Calculations on the reaction O-H* + Ru(EtCp)2 → O-Ru(EtCp)* + EtCpH (Ru(EtCp)2 = bis(ethylcyclopentadienyl)ruthenium) at a full inhibitor layer of butanoic acid (bound by nPrCOOH + OH* → C4H7O2* + H2O; 3.4 per nm²) on a-SiO2 slab with 4.1 surface OH per nm² (cell footprint 1.45 nm²) with r²SCAN+rVV10 (remark: not checked against measurements; a higher saddle may lie on the way; one patch of a glass that a learned potential made; the slab has a lower form) yield an apparent activation energy relative to the separated reactants of 3.23 eV and an activation energy from the adsorbed state of 4.09 eV.
With HISS, we obtain for a N interstitial neighboring a H interstitial in monoclinic HfO2 (No. 14) (M_tot = 1 μ_B at q = +1, M_tot = 0 μ_B at q = 0, metastable state at q = 0) (remark: one charge is never the lowest (negative U)) a configuration-coordinate difference ΔQ between the q = +1 and q = 0 equilibrium geometries of 2.97 amu^½ Å and a max. atomic displacement, +1/0 of 0.26 Å.
With HSE06-D3//r²SCAN+rVV10, we obtain for EtNH2 adsorbed on Si(100)-(2×1), with one OH and one H on each dimer, and every OH on the same side of the row (coverage 0.85 × 10¹⁴ cm⁻², molecular state) (remark: not checked against measurements) a binding energy to the surface (negative if bound) of -0.85 eV.
With r²SCAN+rVV10, we obtain for the reaction Si-O + H2O → Si-OH + H-O of one molecule with one Si-O bond in amorphous ZrSiO4 (at one 1.67 Å bond picked for a low transition state, with the attacked Si bonded to 4 O, and the leaving O to 1 Si and 2 Zr at angles of 98° and 105° to the bond) (remark: a learned potential made the glass) a ΔE_ZPE for the reaction (starting from the free gas and the empty glass) of 0.11 eV.
With RPBE//rev-vdW-DF2, we obtain for AlCl on Al-terminated RuAl(100) (remark: the same calculation in rev-vdW-DF2 missed its lab check) a ΔE_ads (negative for stable adsorption) of -1.08 eV and a formation energy with Al(s), HCl(g) and H2(g) as reference states of -0.74 eV.
Calculations on an isolated pair of neutral Co and Zn atoms (lowest electronic state found, head-on collision, by centre-of-mass energy) with scalar-relativistic r²SCAN (remark: not checked against measurements) yield a r_min(E = 300 eV) of 0.752 Å, a r_min(E = 1000 eV) of 0.533 Å and a r_min(E = 3000 eV) of 0.3805 Å.
Calculations on the gas-phase reaction TiF(OH)3 → Ti(OH)3 + F with a collision-limit estimate on ωB97M-V//PBE0-D3(BJ) (remark: not checked against measurements) yield an upper-limit estimate of log10(k_∞ / s⁻¹) at T = 200 °C of -43.3, an upper-limit estimate of log10(k_∞ / s⁻¹) at T = 300 °C of -32.7 and an upper-limit estimate of log10(k_∞ / s⁻¹) at T = 400 °C of -25.3.
Calculations on an isolated GaN(0001) slab of 2 cation planes built from the P6_3mc wurtzite phase (2×2 slab, F⁻ on the positive side and H⁺ on the negative side, each at a coverage of 3 per 35 Å²) with HSE06 on r²SCAN+rVV10 geometries (remark: not checked against measurements) yield a specific surface energy (mean of both faces, relative to the crystal and free HF at 0 K) of 0.14 J m-2 and an E_rel (refs. bulk P63mc WZ and free HF, 0 K) of 79.4 meV per cation.
With r²SCAN+rVV10, we obtain for an unsupported (001) nanosheet comprising 4 cationic layers of orthorhombic Pca21-ZrO2 (polar c axis, 2 O replaced by 2 F apiece on each surface per 27 Å² cell, faces labeled by the as-cut polarization) (remark: not checked against measurements; the film left that phase as it relaxed, and what it became depends on the search) an average M–F_2c bond length on the negative polar face of 2.12 Å, a mean QTAIM charge of F coordinated by 2 cations at the negative-polarization surface of -0.75 e, an average M–O_3c bond length on the negative polar face of 2.08 Å and a mean QTAIM charge of O coordinated by 3 cations at the negative-polarization surface of -1.29 e.
With DFT-r2SCAN, we obtain for polar orthorhombic (Pca21) ZrO2 with Ba on 3.12% of the cation sites and compensating vacancies on 1.56% of the O sites ((111) film at 0% biaxial strain, one quasi-random Zr31BaO63 cell) (remark: not checked against measurements) an a-axis lattice constant of 5.307 Å, a b-axis lattice parameter of 5.075 Å and a c-axis lattice constant of 5.122 Å.
Calculations on the water-solvated [Mn(OH)3(H2O)3] complex (octahedral, S = 2) with B3LYP-D4/C-PCM with no outer waters yield a harmonic wavenumber of the highest-frequency mode of 3839 cm-1.
Calculations on SiHI2* → SiHI* + I* on the Si-terminated C54-TiSi2(111) surface with r²SCAN+rVV10//rev-vdW-DF2 (remark: not checked against measurements) yield an energy of reaction with all species adsorbed separately of -0.30 eV.
With detailed balance with unit sticking on r²SCAN+rVV10//rev-vdW-DF2, we obtain for SiH3N(CH3)2 adsorbate on IrSi(011) with Si termination, indexed with axes b < a < c (remark: the same calculation in rev-vdW-DF2 missed its lab check on binding energies; a pose with a barely broken bond is lower; some starts fell apart, so it may be short-lived) a log10 k_des(200 °C) in s⁻¹ of 0.1, a log10 k_des(300 °C) in s⁻¹ of 3.2 and a log10 k_des(400 °C) in s⁻¹ of 5.3.
With ωB97M-V/SMD//B3LYP-D4 with 12 explicit outer waters plus a DLPNO-CCSD(T) correction found without them, we obtain for the aqueous half-reaction [SnF3(OH)(H2O)2] + 2 e⁻ ⇌ [SnF3(OH)]²⁻ + 2 H2O (remark: the method's mean absolute error on like measurements is 0.09 V) an E° vs SHE of -0.39 V.
With DFT-r2SCAN, we obtain for an In atom (bonded to 5 O; to 6 O without the defect; 2.40 Å from the defect) at an O vacancy (charge +2; the missing O was bonded to 2 In, 1 Ga and 1 Zn; nearest metals In at 2.3 Å, Zn at 2.4 Å, In at 2.4 Å, Ga at 2.7 Å and Zn at 3.2 Å) in amorphous phase of InGaZnO4 (3 K/ps quench) (remark: such values missed their lab check, which had only other elements; a learned potential made the glass) a quadrupole coupling constant C_Q of ¹¹⁵In of -142 MHz and a η (EFG) of 0.55.
Calculations on Mo adatom on a free-standing 1T-TiS2 monolayer containing a single top-layer S vacancy with rev-vdW-DF2 on r²SCAN+rVV10 geometries (remark: not checked against measurements; assumes that the spin changes freely) yield a ΔE‡ for passage through the sheet from the most stable site of 1.55 eV.